Computed values

According to HSEsol, the (10-10) surface of Ca2Pd6As3 (P-62m) (12.6 Å film) has a workfunction of 4.01 eV.

According to r²SCAN+D3(BJ), the (100) surface plane of orthorhombic VCaO3 (10.6 Å thick film) has a workfunction of 4.07 eV.